DFT results

[rev-vdW-DF2//r2SCAN+rVV10] pristine Mo(110), 1,3-diisopropylimidazol-2-ylidene adsorbed, 1.12 nm² cell (remark: this method missed its lab check on desorption): adsorption energy for molecular (undissociated) adsorption, negative if favourable = -3.52 eV
[ωB97M-V//ωB97X-D3(BJ)] gas-phase ion-pair formation e⁻ + AlMe3(AsH3) → AlMe2(AsH3)⁺ + CH3⁻ + e⁻ (remark: not checked against measurements): E_th (thermochemical, 0 K) = 8.77 eV
[r2SCAN+rVV10] hydroxylated (-111) surface of monoclinic HfO2, with 2.3 terminal OH, 2.3 bridging OH and 2.3 H2O per nm², etch step *Hf + *OH + HF(g) → *Hf-F + H2O(g) (HF turning OH into H2O), 1.31 nm² cell (remark: not checked against measurements; a better way to the gas may need less): product desorption energy = 1.18 eV
[RPBE//rev-vdW-DF2] the reaction IrCp(CO)2* + H* → Ir(CO)2* + CpH* on Ir(211) (remark: a pose with a barely broken bond is lower; the saddle is only one stage's, and another may be higher; DFT didn't follow the whole path): barrier height from the separately adsorbed reactants = 0.76 eV
[r2SCAN + Boltzmann transport with a constant mean free path] AuTe2Cl (Cmcm), r2SCAN structure, axes a < c < b (remark: this method missed its lab check; without dispersion, so weakly bound layers or chains may lie too far apart; its Fermi surface is small, so slight doping could change this greatly; a component's sign depends on the scattering that is assumed; so anisotropic that a polycrystal's value can lie far from the mean; numerically unsure, as it hardly conducts in one direction): ordinary low-field Hall coefficient R_H for B ∥ a at 295 K (negative for electrons) = -618 ×10⁻¹⁰ m³/C, weak-field ordinary Hall coefficient at 295 K with the magnetic field along the b axis = 49.9 ×10⁻¹⁰ m³/C, initial slope dρ_H/dB of the ordinary Hall resistivity at 295 K for B ∥ c (negative if electron-like) = -19.4 ×10⁻¹⁰ m³/C, direction-averaged ordinary low-field Hall coefficient R_H at 295 K (negative for electrons) = -196 ×10⁻¹⁰ m³/C
[DFT (r2SCAN)] interstitial O2 in a-Ga2O3, charge 0, as a triplet O2 molecule, with O bonded to no metal, and O bonded to no metal (remark: a learned potential made the glass): length of the O-O bond = 1.205 angstrom, highest harmonic frequency from a partial Hessian of the defect atoms only = 1618 1/cm, mean Bader atomic charge Q_B of the specified O atoms = -0.01 e
[DFT (r2SCAN)] LiAg (I41/amd), r2SCAN structure (remark: the lattice has imaginary phonons at 295 K in one or more functionals): v_F (Fermi-surface average) = 10.2 ×10⁵ m/s
[r2SCAN + T-matrix and Boltzmann transport] diamond-cubic germanium (Fd-3m), Na in an interstitial position, charge +1, no free-carrier scattering (remark: this method missed its lab check on dopants that give free carriers): defect density required to reduce the lattice thermal conductivity by 10% at 300 K = 3.1e+19 cm⁻³, defect density required to reduce the lattice thermal conductivity by 50% at 300 K = 7.5e+20 cm⁻³
[hybrid DFT (HSE06)] cubic Y2O3 (Ia-3), interstitial O, charge -1, spin 1/2, about C1 symmetry, nucleus: Y with 7 O at 2.25 to 2.46 Å, 2.46 Å from the atom with the most spin (remark: this charge is never the stable one; the isotropic part lacks core polarization): ⁸⁹Y HFC principal value (smallest in magnitude) = 1.14 MHz, ⁸⁹Y HFC principal value (middle in magnitude) = 1.22 MHz, largest-magnitude principal value of the ⁸⁹Y hyperfine tensor = -3.66 MHz
[a collision-limit estimate on r2SCAN-D4//PBE0-D3(BJ)] gas-phase reaction ZnHMe → ZnMe + H (remark: not checked against measurements): log10 of the upper limit to the high-pressure-limit rate constant (s⁻¹) at 200 °C = -19.2, log10 of the upper limit to the high-pressure-limit rate constant (s⁻¹) at 300 °C = -13.0, log10 of the upper limit to the high-pressure-limit rate constant (s⁻¹) at 400 °C = -8.5
[r2SCAN + T-matrix and Boltzmann transport] cubic aluminium arsenide, substitutional Co on the Al site, charge -1, 3 unpaired electrons, no free-carrier scattering, 1e20 defects/cm³, 300 K, relaxation-time approximation (remark: this method missed its lab check on dopants that give free carriers; the defect's scattering is probably a little low; leaves out scattering by the defect's spin or reorientation): upper cutoff frequency for 50% of the cumulative phonon thermal conductivity = 2.0 THz, MFP at the 50% point of the phonon thermal conductivity accumulation function = 280 nm
[ωB97X-D3(BJ)] gaseous ZrCl(NH2)⁺, doublet, cation of: amidochlorozirconium: zero point energy (ZPE) = 0.695 eV, lowest harmonic vibrational wavenumber = 118 1/cm, highest normal-mode frequency (harmonic) = 3596 1/cm
[DFT (r2SCAN)] Rh (metallic rhodium) (Fm-3m), freestanding 0.67-nm-thick (110)-oriented thin film, 5 atomic layers, with 9.8 N atoms/nm² adsorbed in an ordered layer on the top face (remark: magnetic here, unlike the bulk, perhaps spuriously): adsorption height of N relative to the highest film atom = -0.12 angstrom, minimum distance between adsorbed N and its nearest Rh neighbor = 1.91 angstrom
[DFT (PBEsol)] the Σ51 (1 1 10)[1-10] symmetric tilt grain boundary in bcc Nb (remark: the same calculation in r2SCAN missed its lab check): γ_GB = 0.896 J m-2
[r2SCAN+rVV10] single adsorbed tungsten atom on (0001)-oriented ruthenium strained 1.5% in biaxial tension (remark: this method missed its lab check on metal adatoms): energy of adsorption from the free atom (negative for stable adsorption) = -6.982 eV
[ωB97X-D3(BJ)] gaseous FeCp(CO)⁻, triplet, anion of: carbonyl(cyclopentadienyl)iron: zero point energy (ZPE) = 2.454 eV
[optB88-vdW//rev-vdW-DF2] SiH3SiH2SiH2 adsorbed on Sc/Si-terminated ScSi(010) (axes c < a < b) (remark: the same calculation in rev-vdW-DF2 missed its lab check; the program warned about an electronic state): formation energy w.r.t. SiH4(g) + H2(g) = -1.98 eV
[HSE06-D3(BJ) on r2SCAN+rVV10 geometries] 4L WSe2 in the AbA/CaC/AbA/BcB stacking sequence, sites lettered from the bottom, anions in capitals (remark: not checked against measurements): Δφ (electrostatic potential in vacuum, above minus below) = -45.3 mV, P_2D (out of plane, positive upward) = -0.401 pC/m
[ωB97X-D3(BJ)] intermediate in the gas-phase ligand-exchange reaction WOF4 + AlCl3 → WOClF3 + AlCl2F, singlet, with both the old and the new bonds: r_Al–F (bond formed during the reaction) = 1.74 angstrom, Al-F MBO (bond formed on reaction) = 0.75
[ωB97M-V//ωB97X-D3(BJ)] gaseous W(NtBu)(NMe2)2, name: (tert-butylimido)bis(dimethylamido)tungsten: ground-state 2S + 1 value = 1
[r2SCAN on r2SCAN+rVV10 geometries] bare Cu(111) surface, surface Cu atom (bonded to 9 Cu, and to S of the adsorbate; 0.1 Å above the adsorbate-free surface's top heavy atom; one of 3 alike) beside reacted COS (split into CO (on Cu) and S (on Cu)), coverage 1.14 per nm² (remark: other products may be lower): Bader atomic charge q(Cu) in the electronic ground state = 0.12 e, atoms-in-molecules (AIM) charge on Cu with the core vacancy present and its charge counted = 0.62 e, max–min spread in initial-state Cu 2p3/2 chemical shifts among like atoms = 0.08 eV
[DD-r2SCAN] α-quartz silicon dioxide, H in an interstitial position paired with F in an interstitial position, in its lowest form at each charge (remark: the pair may not be bound; not checked against measurements): (0/2-) transition level above the valence band = 8.35 eV, pressure dependence of the (0/-2) level above E_V, d(E_T − E_V)/dP = -18 meV/GPa, d(E_C − E_T)/dp, 0/-2 level = 147 meV/GPa
[LAK on r2SCAN geometries] amorphous 2:2:1 indium-gallium-zinc oxide, O atom (bonded to 3 In and 1 Ga; to 2 In and 1 Ga without the defect; 2.68 Å from the defect) at interstitial H (charge -1; as H on metal; nearest metals Ga at 1.6 Å, In at 2.7 Å, Zn at 2.8 Å, In at 3.1 Å and Ga at 3.5 Å) (remark: such values missed their lab check; a learned potential made the glass; usually not the lowest form at this charge; includes a lasting rearrangement of the glass): ¹⁷O QCC (C_Q) = 2.53 MHz
[harmonic transition-state theory on RPBE//rev-vdW-DF2] reaction SiH4* + Cl* → SiH3* + HCl* on Ni/Si-terminated NiSi(010) (axes b < a < c) (remark: a pose with a barely broken bond is lower): log10 of the backward rate constant in site⁻¹ s⁻¹ at 300 °C and unit coverages = 9.5